Calculated properties

[PBEsol] Mn2IrSi (F-43m), (110) surface, 4.1 Å film: WF = 4.47 eV
[BEEF-vdW] TiWCo8Al2 (P3m1), Co(Al)[0] (next to 3 Al, 12 Co and 1 Ti), 36 atoms per supercell: near-Fermi-level density of states (DOS, window half-width ≈ 0.4 eV) = 1.348 states/eV per atom, spin polarisation in the vicinity of the Fermi level = -29.30 %, net spin magnetic moment per cell = 27.21 μ_B, maximum local spin moment = 1.591 μ_B
[HSE12s] Sr2AuBi (110) (Fm-3m), 13.9 Å thin film (remark: doubtful: it includes the strain energy of another functional's geometry): surface energy = 0.52 J m-2
[BEEF-vdW] CuP4, (010) film, thickness: approx. 7 Å: WF = 5.33 eV
[SevenNet-l3i5+D3(BJ) (machine-learned potential)] CsRbPdSe2 (C2/m): K0 = 29 GPa
[HISS] Ca2Pt3Cu (R-3m), Co substituting for Cu, 1 in 4: near-Fermi-level density of states (DOS, window half-width ≈ 0.4 eV) = 0.371 states/eV per atom, spin polarisation in the vicinity of the Fermi level = -1.08 %, net spin magnetic moment per cell = 2.25 μ_B, maximum local spin moment = 2.031 μ_B
[LDA] Sc2Rh3Sn2 (Cm): theoretical electronic band gap = 0.00 eV
[PBEsol] CaV2O5 (Pmmn) (remark: not the ground state): theoretical maximum bandgap in the neighbourhood of the Fermi energy = 1.859 eV, theoretical HOMO-LUMO gap = 0.215 eV
[HSEsol] Cs2CuAuCl2Br4 (I4/mmm), (100) surface, 11.2 Å film: ionization potential = 6.49 eV
[PBEsol] La2Au6Al (P-3m1): near-Fermi-level density of states (DOS, window half-width ≈ 0.2 eV) = 0.445 states/eV per atom, Voigt–Reuss–Hill shear modulus = 24.70 GPa, aggregate Young's modulus Y (VRH) = 68.81 GPa, second-order elastic constant C11 = 132.1 GPa, second-order elastic constant C12 = 80.82 GPa, second-order elastic constant C13 = 100.2 GPa
[HSE12s] Rh5AgIn4 (P4/mmm), (110) surface, 9.0 Å film: near-Fermi-level density of states (DOS, window half-width ≈ 0.2 eV) = 0.473 states/eV per atom
[rMS-RPBEl] TiSTe (P2/m), sheet, 4-layer-thick film: near-Fermi-level density of states (DOS, window half-width ≈ 0.2 eV) = 0.257 states/eV per atom